Relaxed structures from a DFT study of Zr(NEtMe)4 adsorbed on chlorinated rutile TiO2(110), with 2.6 terminal Cl and 2.6 bridging Cl per nm²

They can include metastable forms and reference structures, such as a clean host or a free molecule. Learned potentials proposed many of the starting structures, and made any amorphous part.

A slab (C12Cl12H56N4O150Ti72Zr), relaxed in r2SCAN+rVV10 with the first 108 atoms held:
307
Lattice="17.7045 0 0 0 12.9648 0 0 0 35" pbc="T T F"
H 0.857 6.479 5
H 3.808 6.479 5
H 6.759 6.479 5
H 9.71 6.479 5
H 12.66 6.479 5
H 15.611 6.479 5
H 0.857 12.962 5
H 3.808 12.962 5
H 6.759 12.962 5
H 9.71 12.962 5
H 12.66 12.962 5
H 15.611 12.962 5
H 2.945 4.038 5.433
H 5.896 4.038 5.433
H 8.846 4.038 5.433
H 11.797 4.038 5.433
H 14.748 4.038 5.433
H 17.698 4.038 5.433
O 2.939 6.291 5.391
O 5.889 6.291 5.391
O 8.84 6.291 5.391
O 11.791 6.291 5.391
O 14.742 6.291 5.391
O 17.692 6.291 5.391
H 2.945 10.521 5.433
H 5.896 10.521 5.433
H 8.846 10.521 5.433
H 11.797 10.521 5.433
H 14.748 10.521 5.433
H 17.699 10.521 5.433
O 2.938 12.774 5.391
O 5.889 12.773 5.391
O 8.84 12.773 5.391
O 11.791 12.773 5.391
O 14.742 12.773 5.391
O 17.692 12.774 5.391
O 0 3.241 6.001
O 2.951 3.241 6.001
O 5.902 3.241 6.001
O 8.852 3.241 6.001
O 11.803 3.241 6.001
O 14.754 3.241 6.001
O 0 9.724 6.001
O 2.951 9.724 6.001
O 5.901 9.724 6.001
O 8.852 9.724 6.001
O 11.803 9.724 6.001
O 14.754 9.724 6.001
Ti 0 0 7.27
Ti 2.951 0 7.27
Ti 5.902 0 7.27
Ti 8.852 0 7.27
Ti 11.803 0 7.27
Ti 14.754 0 7.27
O 1.475 1.269 7.27
O 4.426 1.269 7.27
O 7.377 1.269 7.27
O 10.328 1.269 7.27
O 13.278 1.269 7.27
O 16.229 1.269 7.27
Ti 1.475 3.241 7.27
Ti 4.426 3.241 7.27
Ti 7.377 3.241 7.27
Ti 10.328 3.241 7.27
Ti 13.278 3.241 7.27
Ti 16.229 3.241 7.27
O 1.475 5.214 7.27
O 4.426 5.214 7.27
O 7.377 5.214 7.27
O 10.328 5.214 7.27
O 13.278 5.214 7.27
O 16.229 5.214 7.27
Ti 0 6.482 7.27
Ti 2.951 6.482 7.27
Ti 5.902 6.482 7.27
Ti 8.852 6.482 7.27
Ti 11.803 6.482 7.27
Ti 14.754 6.482 7.27
O 1.475 7.751 7.27
O 4.426 7.751 7.27
O 7.377 7.751 7.27
O 10.328 7.751 7.27
O 13.278 7.751 7.27
O 16.229 7.751 7.27
Ti 1.475 9.724 7.27
Ti 4.426 9.724 7.27
Ti 7.377 9.724 7.27
Ti 10.328 9.724 7.27
Ti 13.278 9.724 7.27
Ti 16.229 9.724 7.27
O 1.475 11.696 7.27
O 4.426 11.696 7.27
O 7.377 11.696 7.27
O 10.328 11.696 7.27
O 13.278 11.696 7.27
O 16.229 11.696 7.27
O 0 3.241 8.538
O 2.951 3.241 8.538
O 5.902 3.241 8.538
O 8.852 3.241 8.538
O 11.803 3.241 8.538
O 14.754 3.241 8.538
O 0 9.724 8.538
O 2.951 9.724 8.538
O 5.901 9.724 8.538
O 8.852 9.724 8.538
O 11.803 9.724 8.538
O 14.754 9.724 8.538
O 0.011 6.46 9.286
O 2.968 6.466 9.3
O 5.89 6.468 9.285
O 8.879 6.467 9.274
O 11.835 6.463 9.309
O 14.735 6.458 9.304
O 0.032 12.948 9.273
O 2.981 12.944 9.31
O 5.883 12.94 9.305
O 8.861 12.944 9.286
O 11.816 12.95 9.291
O 14.748 12.95 9.278
Ti 7.381 6.465 10.367
Ti 16.237 12.944 10.354
Ti 7.318 12.951 10.443
O 1.47 1.962 10.539
O 4.435 1.963 10.545
O 7.387 1.962 10.529
O 10.334 1.961 10.537
O 13.293 1.962 10.545
O 16.233 1.956 10.527
Ti 0.012 3.236 10.538
Ti 5.909 3.23 10.542
Ti 11.805 3.242 10.52
O 1.468 4.49 10.546
O 4.435 4.497 10.536
O 7.383 4.502 10.528
O 10.339 4.492 10.541
O 16.237 4.485 10.548
Ti 1.495 6.476 10.475
Ti 10.443 6.467 10.49
Ti 16.157 6.469 10.454
O 1.483 8.441 10.537
O 4.439 8.444 10.547
O 7.382 8.44 10.53
O 10.325 8.446 10.541
O 16.239 8.445 10.531
Ti 2.953 9.72 10.517
Ti 8.868 9.723 10.538
Ti 14.761 9.714 10.546
O 1.486 10.973 10.544
O 7.383 10.969 10.546
O 10.321 10.973 10.541
O 13.289 10.979 10.532
O 16.236 10.983 10.528
Ti 1.594 12.946 10.496
Ti 10.357 12.962 10.494
Ti 2.963 3.213 10.574
Ti 8.851 3.229 10.641
Ti 14.755 3.212 10.556
O 13.293 4.481 10.576
Ti 4.365 6.454 10.605
O 13.287 8.447 10.55
Ti -0.001 9.71 10.646
Ti 5.905 9.695 10.556
Ti 11.818 9.699 10.585
O 4.44 10.963 10.576
Ti 13.197 12.938 10.596
Ti 13.303 6.47 10.735
Ti 4.458 12.95 10.734
O 0.009 6.462 11.781
O 2.956 6.465 11.841
O 5.927 6.478 11.815
O 8.835 6.467 11.776
O 14.794 6.47 11.845
O 8.865 12.941 11.784
O 11.805 12.947 11.817
O 5.943 12.952 11.847
O 14.78 12.954 11.799
O 17.682 12.951 11.782
O 11.791 6.463 11.852
O 2.94 12.944 11.855
O 2.975 3.226 12.494
O 5.915 3.239 12.495
O 8.848 3.239 12.546
O 11.793 3.224 12.51
O 2.937 9.703 12.509
O 11.83 9.722 12.503
O 14.765 9.729 12.503
O 17.701 9.724 12.548
O 14.786 3.216 12.582
O 17.69 3.207 12.568
O 5.935 9.7 12.578
O 8.851 9.71 12.564
Ti 0.006 6.47 13.55
Ti 8.865 6.468 13.54
Ti 0.006 12.947 13.547
Ti 14.751 0.021 13.582
Ti 5.907 6.497 13.626
Ti 8.871 12.953 13.554
Ti 16.25 3.24 13.688
Ti 7.406 9.72 13.679
O 1.451 1.24 13.82
O 7.434 1.246 13.805
O 10.305 1.239 13.848
O 13.298 1.247 13.842
Ti 1.651 3.215 13.837
Ti 7.255 3.239 13.807
Ti 10.389 3.224 13.809
O 1.467 5.203 13.814
O 10.281 5.208 13.822
O 1.447 7.716 13.837
O 10.307 7.728 13.815
O 16.283 7.728 13.805
Ti 1.533 9.691 13.815
Ti 10.508 9.715 13.85
Ti 16.103 9.729 13.813
O 1.426 11.687 13.826
O 4.427 1.212 13.862
O 16.238 1.237 13.898
Ti 4.457 3.197 13.938
Ti 13.154 3.263 13.885
O 4.465 5.234 13.877
O 7.385 5.236 13.883
O 13.302 5.21 13.883
O 16.271 5.192 13.856
O 4.44 7.726 13.855
O 7.404 7.732 13.868
O 13.281 7.701 13.872
Ti 4.299 9.728 13.872
O 4.446 11.69 13.877
O 7.425 11.68 13.855
O 10.33 11.7 13.853
O 13.323 11.728 13.895
O 16.227 11.722 13.895
Ti 5.938 0.002 14.017
Ti 2.959 6.433 13.952
Ti 11.788 6.476 14.037
Ti 14.784 6.493 14.033
Ti 13.313 9.708 13.965
Ti 2.936 12.937 14.024
Ti 11.816 12.949 14.069
O 2.99 3.225 15.022
O 5.911 3.206 15.014
O 11.769 3.236 14.999
O 2.921 9.711 15
O 11.839 9.711 15.033
O 14.772 9.693 15.025
Cl 0.072 3.238 15.643
Cl 5.866 9.68 15.637
Cl 8.922 9.703 15.65
Cl 8.848 3.219 15.674
Cl 14.704 3.159 15.661
Cl 0.004 9.694 15.677
H 6.104 6.856 15.852
Cl 6.116 0.096 16.241
Cl 14.976 6.565 16.247
Cl 11.785 0.029 16.284
Cl 2.82 6.439 16.256
Cl 11.598 6.451 16.25
Cl 2.756 12.942 16.251
H 5.575 5.217 16.355
H 7.249 5.724 16.597
C 6.205 6.061 16.641
H 4.851 2.896 17.263
H 2.421 2.951 17.337
H 4.132 8.773 17.489
H 7.123 8.245 17.696
H 3.442 10.368 17.767
N 5.832 6.604 17.908
H 1.661 8.723 18.058
C 3.687 9.419 18.247
C 4.873 3.279 18.291
H 1.057 4.835 18.346
H 8.579 6.245 18.267
C 2.484 3.209 18.405
H 5.77 3.904 18.394
C 6.82 7.52 18.464
H 0.346 3.249 18.622
N 3.664 4.02 18.622
C 2.447 8.777 18.831
H 2.608 2.251 18.933
C 1.204 3.88 18.856
H 5.003 2.416 18.96
Zr 4.149 5.995 18.967
C 8.052 6.821 19.03
H 4.436 9.609 19.02
H 6.347 8.107 19.259
N 2.693 7.449 19.35
H 8.758 7.552 19.43
H 2.035 9.408 19.633
H 0.666 6.933 19.702
H 7.763 6.139 19.832
H 1.208 4.051 19.934
C 1.632 6.997 20.222
H 1.857 6.009 20.635
H 5.482 3.893 20.85
N 4.957 5.922 20.887
H 1.504 7.684 21.071
H 4.831 7.988 21.056
C 5.516 4.75 21.523
C 5.154 7.135 21.661
H 6.563 4.918 21.818
H 6.229 7.269 21.867
H 4.966 4.471 22.431
H 3.319 7.014 22.805
C 4.385 7.162 22.982
H 4.523 8.125 23.476
H 4.731 6.385 23.664

A slab (C12Cl12H56N4O150Ti72Zr), relaxed in r2SCAN+rVV10 with the first 108 atoms held:
307
Lattice="17.7045 0 0 0 12.9648 0 0 0 35" pbc="T T F"
H 0.857 6.479 5
H 3.808 6.479 5
H 6.759 6.479 5
H 9.71 6.479 5
H 12.66 6.479 5
H 15.611 6.479 5
H 0.857 12.962 5
H 3.808 12.962 5
H 6.759 12.962 5
H 9.71 12.962 5
H 12.66 12.962 5
H 15.611 12.962 5
H 2.945 4.038 5.433
H 5.896 4.038 5.433
H 8.846 4.038 5.433
H 11.797 4.038 5.433
H 14.748 4.038 5.433
H 17.698 4.038 5.433
O 2.939 6.291 5.391
O 5.889 6.291 5.391
O 8.84 6.291 5.391
O 11.791 6.291 5.391
O 14.742 6.291 5.391
O 17.692 6.291 5.391
H 2.945 10.521 5.433
H 5.896 10.521 5.433
H 8.846 10.521 5.433
H 11.797 10.521 5.433
H 14.748 10.521 5.433
H 17.699 10.521 5.433
O 2.938 12.774 5.391
O 5.889 12.773 5.391
O 8.84 12.773 5.391
O 11.791 12.773 5.391
O 14.742 12.773 5.391
O 17.692 12.774 5.391
O 0 3.241 6.001
O 2.951 3.241 6.001
O 5.902 3.241 6.001
O 8.852 3.241 6.001
O 11.803 3.241 6.001
O 14.754 3.241 6.001
O 0 9.724 6.001
O 2.951 9.724 6.001
O 5.901 9.724 6.001
O 8.852 9.724 6.001
O 11.803 9.724 6.001
O 14.754 9.724 6.001
Ti 0 0 7.27
Ti 2.951 0 7.27
Ti 5.902 0 7.27
Ti 8.852 0 7.27
Ti 11.803 0 7.27
Ti 14.754 0 7.27
O 1.475 1.269 7.27
O 4.426 1.269 7.27
O 7.377 1.269 7.27
O 10.328 1.269 7.27
O 13.278 1.269 7.27
O 16.229 1.269 7.27
Ti 1.475 3.241 7.27
Ti 4.426 3.241 7.27
Ti 7.377 3.241 7.27
Ti 10.328 3.241 7.27
Ti 13.278 3.241 7.27
Ti 16.229 3.241 7.27
O 1.475 5.214 7.27
O 4.426 5.214 7.27
O 7.377 5.214 7.27
O 10.328 5.214 7.27
O 13.278 5.214 7.27
O 16.229 5.214 7.27
Ti 0 6.482 7.27
Ti 2.951 6.482 7.27
Ti 5.902 6.482 7.27
Ti 8.852 6.482 7.27
Ti 11.803 6.482 7.27
Ti 14.754 6.482 7.27
O 1.475 7.751 7.27
O 4.426 7.751 7.27
O 7.377 7.751 7.27
O 10.328 7.751 7.27
O 13.278 7.751 7.27
O 16.229 7.751 7.27
Ti 1.475 9.724 7.27
Ti 4.426 9.724 7.27
Ti 7.377 9.724 7.27
Ti 10.328 9.724 7.27
Ti 13.278 9.724 7.27
Ti 16.229 9.724 7.27
O 1.475 11.696 7.27
O 4.426 11.696 7.27
O 7.377 11.696 7.27
O 10.328 11.696 7.27
O 13.278 11.696 7.27
O 16.229 11.696 7.27
O 0 3.241 8.538
O 2.951 3.241 8.538
O 5.902 3.241 8.538
O 8.852 3.241 8.538
O 11.803 3.241 8.538
O 14.754 3.241 8.538
O 0 9.724 8.538
O 2.951 9.724 8.538
O 5.901 9.724 8.538
O 8.852 9.724 8.538
O 11.803 9.724 8.538
O 14.754 9.724 8.538
O 0.01 6.458 9.286
O 2.968 6.465 9.296
O 5.892 6.467 9.281
O 8.88 6.466 9.272
O 11.835 6.463 9.308
O 14.735 6.457 9.304
O 0.031 12.947 9.272
O 2.98 12.943 9.309
O 5.882 12.939 9.305
O 8.861 12.943 9.285
O 11.816 12.95 9.291
O 14.748 12.949 9.278
Ti 7.381 6.464 10.362
Ti 16.237 12.943 10.354
Ti 7.317 12.952 10.444
O 1.47 1.961 10.539
O 4.434 1.962 10.545
O 7.387 1.962 10.528
O 10.333 1.961 10.536
O 13.292 1.962 10.545
O 16.232 1.955 10.526
Ti 0.012 3.235 10.539
Ti 5.908 3.229 10.545
Ti 11.805 3.242 10.521
O 1.467 4.488 10.547
O 4.435 4.495 10.538
O 7.381 4.5 10.529
O 10.338 4.491 10.542
O 16.237 4.484 10.549
Ti 1.5 6.474 10.479
Ti 10.443 6.467 10.49
Ti 16.161 6.468 10.451
O 1.483 8.441 10.534
O 4.439 8.444 10.545
O 7.382 8.44 10.528
O 10.324 8.446 10.541
O 13.287 8.446 10.55
O 16.238 8.444 10.53
Ti 2.952 9.72 10.517
Ti 8.868 9.723 10.539
Ti 14.761 9.713 10.548
O 1.485 10.973 10.546
O 7.383 10.969 10.546
O 10.321 10.973 10.541
O 13.289 10.979 10.532
O 16.237 10.983 10.53
Ti 1.593 12.945 10.496
Ti 10.357 12.962 10.495
Ti 2.963 3.212 10.58
Ti 8.85 3.229 10.642
Ti 14.755 3.21 10.559
O 13.292 4.481 10.576
Ti 4.359 6.454 10.606
Ti -0.001 9.706 10.648
Ti 5.905 9.694 10.557
Ti 11.817 9.699 10.585
O 4.439 10.963 10.577
Ti 13.197 12.938 10.595
Ti 13.305 6.47 10.735
Ti 4.458 12.949 10.734
O 0.011 6.464 11.782
O 2.954 6.463 11.831
O 5.929 6.479 11.807
O 8.835 6.467 11.773
O 14.794 6.47 11.845
O 8.863 12.941 11.784
O 11.805 12.946 11.817
O 5.942 12.954 11.847
O 14.779 12.954 11.798
O 17.681 12.954 11.781
O 11.791 6.462 11.852
O 2.939 12.944 11.856
O 2.973 3.222 12.498
O 5.912 3.232 12.499
O 8.847 3.238 12.547
O 11.791 3.222 12.51
O 2.935 9.696 12.508
O 11.83 9.722 12.502
O 14.764 9.727 12.504
O 17.701 9.714 12.549
O 14.784 3.214 12.582
O 17.689 3.203 12.568
O 5.935 9.699 12.578
O 8.848 9.712 12.565
Ti 8.864 6.468 13.537
Ti 0.005 12.944 13.547
Ti 14.75 0.02 13.582
Ti 0.008 6.467 13.55
Ti 5.905 6.499 13.613
Ti 8.869 12.952 13.555
Ti 16.25 3.238 13.689
Ti 7.405 9.72 13.681
O 1.45 1.235 13.831
O 7.433 1.246 13.807
O 10.304 1.239 13.849
O 13.297 1.245 13.841
Ti 1.649 3.207 13.844
Ti 7.254 3.241 13.807
Ti 10.388 3.223 13.809
O 1.467 5.2 13.819
O 10.28 5.207 13.821
O 10.306 7.729 13.814
O 16.284 7.726 13.808
Ti 1.532 9.689 13.817
Ti 10.508 9.714 13.848
Ti 16.103 9.726 13.815
O 1.422 11.679 13.813
O 4.422 1.211 13.874
O 16.235 1.235 13.898
Ti 4.457 3.205 13.948
Ti 13.154 3.264 13.885
O 4.475 5.23 13.865
O 7.384 5.236 13.876
O 13.3 5.209 13.882
O 16.27 5.191 13.852
O 1.452 7.708 13.853
O 4.443 7.724 13.85
O 7.404 7.734 13.861
O 13.28 7.7 13.871
Ti 4.298 9.722 13.869
O 4.449 11.687 13.869
O 7.424 11.68 13.857
O 10.329 11.7 13.853
O 13.322 11.726 13.896
O 16.227 11.719 13.893
Ti 5.936 0.005 14.02
Ti 2.957 6.427 13.988
Ti 11.787 6.476 14.035
Ti 14.784 6.493 14.031
Ti 13.313 9.707 13.966
Ti 2.939 12.927 14.022
Ti 11.815 12.948 14.069
O 2.985 3.227 15.026
O 5.912 3.21 15.022
O 11.767 3.235 14.999
O 2.921 9.709 14.999
O 11.837 9.71 15.032
O 14.772 9.691 15.026
Cl 0.06 3.242 15.643
Cl 5.851 9.685 15.644
Cl 8.92 9.703 15.649
Cl 8.846 3.221 15.676
Cl 14.699 3.157 15.661
Cl 0.004 9.694 15.678
H 6.154 6.923 15.871
Cl 6.113 0.096 16.244
Cl 11.595 6.452 16.249
Cl 14.972 6.561 16.245
Cl 2.749 12.874 16.245
Cl 11.784 0.028 16.285
Cl 2.914 6.391 16.251
H 5.931 5.242 16.447
H 7.53 5.996 16.505
C 6.456 6.179 16.652
H 3.995 2.425 17.177
H 6.29 3.038 17.47
H 7.226 8.463 17.625
H 4.093 8.659 17.616
H 2.072 3.956 17.816
N 6.141 6.697 17.949
H 1.703 2.239 17.953
H 8.914 6.621 18.105
H 3.193 10.083 18.131
C 3.78 2.698 18.22
H 1.704 8.149 18.289
C 2.314 3.042 18.365
C 7.06 7.726 18.419
C 6.059 3.365 18.492
C 3.608 9.133 18.471
N 4.664 3.773 18.619
H 6.745 4.188 18.738
H 4.013 1.798 18.811
C 8.398 7.169 18.896
C 2.516 8.244 19.03
Zr 4.697 5.769 19.106
H 6.294 2.534 19.17
H 9.058 7.979 19.214
H 6.584 8.271 19.241
H 4.372 9.348 19.223
H 2.036 3.172 19.412
H 1.107 5.934 19.35
N 2.982 6.925 19.391
H 8.245 6.492 19.739
H 2.056 8.717 19.913
C 1.954 6.13 20.023
H 2.352 5.157 20.341
H 1.56 6.625 20.922
N 5.512 5.863 21.01
H 5.13 7.909 21.018
H 6.28 3.919 21.14
C 6.224 4.832 21.731
C 5.476 7.134 21.712
H 7.248 5.151 21.976
H 6.496 7.415 22.019
H 3.535 6.886 22.626
H 5.73 4.577 22.678
C 4.552 7.141 22.928
H 4.538 8.13 23.39
H 4.876 6.425 23.683

A slab (C12Cl12H56N4O150Ti72Zr), relaxed in r2SCAN+rVV10 with the first 108 atoms held:
307
Lattice="17.7045 0 0 0 12.9648 0 0 0 35" pbc="T T F"
H 0.857 6.479 5
H 3.808 6.479 5
H 6.759 6.479 5
H 9.71 6.479 5
H 12.66 6.479 5
H 15.611 6.479 5
H 0.857 12.962 5
H 3.808 12.962 5
H 6.759 12.962 5
H 9.71 12.962 5
H 12.66 12.962 5
H 15.611 12.962 5
H 2.945 4.038 5.433
H 5.896 4.038 5.433
H 8.846 4.038 5.433
H 11.797 4.038 5.433
H 14.748 4.038 5.433
H 17.698 4.038 5.433
O 2.939 6.291 5.391
O 5.889 6.291 5.391
O 8.84 6.291 5.391
O 11.791 6.291 5.391
O 14.742 6.291 5.391
O 17.692 6.291 5.391
H 2.945 10.521 5.433
H 5.896 10.521 5.433
H 8.846 10.521 5.433
H 11.797 10.521 5.433
H 14.748 10.521 5.433
H 17.699 10.521 5.433
O 2.938 12.774 5.391
O 5.889 12.773 5.391
O 8.84 12.773 5.391
O 11.791 12.773 5.391
O 14.742 12.773 5.391
O 17.692 12.774 5.391
O 0 3.241 6.001
O 2.951 3.241 6.001
O 5.902 3.241 6.001
O 8.852 3.241 6.001
O 11.803 3.241 6.001
O 14.754 3.241 6.001
O 0 9.724 6.001
O 2.951 9.724 6.001
O 5.901 9.724 6.001
O 8.852 9.724 6.001
O 11.803 9.724 6.001
O 14.754 9.724 6.001
Ti 0 0 7.27
Ti 2.951 0 7.27
Ti 5.902 0 7.27
Ti 8.852 0 7.27
Ti 11.803 0 7.27
Ti 14.754 0 7.27
O 1.475 1.269 7.27
O 4.426 1.269 7.27
O 7.377 1.269 7.27
O 10.328 1.269 7.27
O 13.278 1.269 7.27
O 16.229 1.269 7.27
Ti 1.475 3.241 7.27
Ti 4.426 3.241 7.27
Ti 7.377 3.241 7.27
Ti 10.328 3.241 7.27
Ti 13.278 3.241 7.27
Ti 16.229 3.241 7.27
O 1.475 5.214 7.27
O 4.426 5.214 7.27
O 7.377 5.214 7.27
O 10.328 5.214 7.27
O 13.278 5.214 7.27
O 16.229 5.214 7.27
Ti 0 6.482 7.27
Ti 2.951 6.482 7.27
Ti 5.902 6.482 7.27
Ti 8.852 6.482 7.27
Ti 11.803 6.482 7.27
Ti 14.754 6.482 7.27
O 1.475 7.751 7.27
O 4.426 7.751 7.27
O 7.377 7.751 7.27
O 10.328 7.751 7.27
O 13.278 7.751 7.27
O 16.229 7.751 7.27
Ti 1.475 9.724 7.27
Ti 4.426 9.724 7.27
Ti 7.377 9.724 7.27
Ti 10.328 9.724 7.27
Ti 13.278 9.724 7.27
Ti 16.229 9.724 7.27
O 1.475 11.696 7.27
O 4.426 11.696 7.27
O 7.377 11.696 7.27
O 10.328 11.696 7.27
O 13.278 11.696 7.27
O 16.229 11.696 7.27
O 0 3.241 8.538
O 2.951 3.241 8.538
O 5.902 3.241 8.538
O 8.852 3.241 8.538
O 11.803 3.241 8.538
O 14.754 3.241 8.538
O 0 9.724 8.538
O 2.951 9.724 8.538
O 5.901 9.724 8.538
O 8.852 9.724 8.538
O 11.803 9.724 8.538
O 14.754 9.724 8.538
O 0.011 6.461 9.285
O 2.964 6.467 9.292
O 5.899 6.468 9.281
O 8.884 6.467 9.277
O 11.831 6.463 9.314
O 14.733 6.457 9.304
O 0.032 12.95 9.272
O 2.981 12.946 9.31
O 5.883 12.941 9.304
O 8.862 12.945 9.285
O 11.816 12.95 9.292
O 14.746 12.951 9.279
Ti 7.388 6.466 10.362
Ti 16.166 6.469 10.444
Ti 16.238 12.945 10.354
Ti 7.318 12.953 10.441
O 1.471 1.963 10.542
O 4.435 1.964 10.549
O 7.388 1.963 10.534
O 10.334 1.961 10.539
O 13.292 1.963 10.547
O 16.233 1.957 10.528
Ti 0.014 3.239 10.536
Ti 5.908 3.233 10.543
Ti 11.807 3.243 10.516
O 1.467 4.49 10.544
O 4.436 4.496 10.53
O 7.384 4.501 10.528
O 10.34 4.492 10.543
O 16.236 4.485 10.547
Ti 1.502 6.48 10.491
Ti 10.444 6.467 10.502
O 1.482 8.443 10.536
O 4.441 8.445 10.544
O 7.382 8.439 10.533
O 10.323 8.445 10.544
O 16.239 8.445 10.53
Ti 2.953 9.725 10.518
Ti 8.867 9.723 10.539
Ti 14.761 9.714 10.548
O 1.487 10.976 10.542
O 7.385 10.969 10.547
O 10.32 10.973 10.544
O 13.288 10.979 10.533
O 16.236 10.985 10.525
Ti 1.593 12.949 10.497
Ti 10.356 12.964 10.494
Ti 2.964 3.217 10.583
Ti 8.851 3.231 10.641
Ti 14.758 3.211 10.562
O 13.292 4.481 10.578
Ti 4.346 6.457 10.593
O 13.287 8.446 10.551
Ti -0.001 9.711 10.643
Ti 5.904 9.695 10.556
Ti 11.816 9.698 10.584
O 4.441 10.965 10.574
Ti 13.2 12.937 10.592
Ti 13.309 6.47 10.734
Ti 4.453 12.954 10.729
O 0.012 6.458 11.781
O 2.956 6.465 11.82
O 5.924 6.468 11.801
O 8.834 6.463 11.795
O 14.797 6.469 11.842
O 8.864 12.941 11.782
O 11.807 12.947 11.819
O 5.941 12.953 11.845
O 14.782 12.957 11.796
O 17.682 12.954 11.781
O 11.792 6.462 11.861
O 2.94 12.947 11.853
O 2.975 3.237 12.5
O 5.91 3.249 12.499
O 11.792 3.227 12.513
O 8.851 3.252 12.549
O 2.939 9.705 12.506
O 11.826 9.718 12.502
O 14.767 9.73 12.499
O 17.702 9.729 12.544
O 14.789 3.216 12.585
O 17.693 3.212 12.57
O 5.933 9.704 12.579
O 8.844 9.698 12.57
Ti 0.007 12.95 13.547
Ti 14.753 0.024 13.58
Ti 0.016 6.471 13.55
Ti 5.899 6.502 13.585
Ti 8.86 6.464 13.566
Ti 8.867 12.954 13.552
Ti 16.256 3.241 13.691
Ti 7.401 9.724 13.685
O 1.452 1.245 13.824
O 7.433 1.249 13.789
O 10.308 1.238 13.843
O 13.299 1.248 13.838
Ti 1.653 3.229 13.848
Ti 7.252 3.248 13.808
Ti 10.392 3.223 13.801
O 1.477 5.215 13.839
O 1.453 7.722 13.836
O 4.446 7.729 13.848
O 10.301 7.728 13.839
O 16.291 7.731 13.794
Ti 1.533 9.704 13.812
Ti 16.108 9.731 13.814
O 1.426 11.692 13.822
O 7.422 11.681 13.845
O 10.329 11.699 13.841
O 4.425 1.221 13.864
O 16.239 1.24 13.898
Ti 13.157 3.263 13.892
O 4.468 5.245 13.9
O 7.371 5.24 13.902
O 10.278 5.21 13.859
O 13.307 5.209 13.878
O 16.278 5.194 13.85
O 7.378 7.731 13.881
O 13.291 7.704 13.856
Ti 4.299 9.744 13.872
Ti 10.508 9.71 13.851
O 4.446 11.693 13.869
O 13.327 11.726 13.878
O 16.229 11.725 13.893
Ti 5.933 0.011 13.989
Ti 4.46 3.221 13.954
Ti 2.959 6.462 14.047
Ti 11.802 6.48 14.023
Ti 14.796 6.495 14.022
Ti 13.316 9.709 13.96
Ti 11.815 12.942 14.039
Ti 2.935 12.953 14.03
O 2.987 3.23 15.029
O 5.917 3.209 15.021
O 11.768 3.236 15.004
O 2.919 9.72 14.995
O 11.841 9.711 15.03
O 14.773 9.694 15.022
Cl 0.069 3.237 15.65
Cl 8.841 3.16 15.675
Cl 14.701 3.163 15.666
Cl 0.003 9.694 15.668
Cl 5.848 9.658 15.652
Cl 8.917 9.744 15.653
H 8.046 6.867 16.102
Cl 6.125 0.084 16.218
Cl 11.718 6.49 16.246
Cl 15.01 6.571 16.233
Cl 2.883 6.504 16.276
Cl 2.762 12.922 16.25
Cl 11.807 12.96 16.266
H 9.218 5.699 16.773
H 5.788 6.746 16.771
C 8.426 6.403 17.029
H 4.249 2.251 17.245
H 4.613 3.978 17.182
H 8.887 7.223 17.596
N 7.36 5.74 17.732
H 10.53 1.989 17.815
C 6.134 6.514 17.795
H 8.226 0.902 17.88
C 4.487 3.131 17.856
H 10.802 4.361 18.14
H 6.97 8.491 18.134
H 5.339 5.892 18.229
H 9.546 12.794 18.344
H 3.615 3.333 18.492
C 8.996 0.725 18.635
N 5.689 2.916 18.626
C 6.247 7.812 18.588
H 5.284 8.324 18.616
C 9.937 1.907 18.738
H 5.585 0.827 18.813
Zr 7.404 4.03 18.896
N 9.249 3.163 18.962
C 10.191 4.269 19.048
H 9.671 5.231 19.184
C 5.673 1.719 19.45
H 10.664 1.738 19.547
H 8.505 0.522 19.589
H 6.567 7.6 19.61
H 10.869 4.158 19.905
H 6.647 1.64 19.957
H 3.585 1.664 20.058
C 4.576 1.698 20.512
H 5.109 5.309 20.462
N 7.083 4.712 20.858
H 4.685 0.812 21.14
H 4.638 2.583 21.147
C 5.827 5.283 21.284
H 9.059 4.566 21.505
H 5.96 6.31 21.656
C 8.054 4.624 21.933
H 5.364 4.707 22.098
H 7.953 2.488 22.248
H 8.016 5.54 22.542
C 7.839 3.404 22.83
H 6.843 3.407 23.276
H 8.571 3.39 23.64
